Computed values

Task: estimate the PBEsol+DMFT result for tetragonal NbPdGe (space group I4/mmm).
Answer: theoretical band gap 0.00 eV